DFT results

At the PBE level, the (010) surface of Nb2AsP (Imm2) (5.1 Å film) shows a mean distance to the nearest neighbour of 2.517 Å, a distance between the film's outermost nuclei of 3.418 Å and a shortest distance between two atoms of 2.461 Å.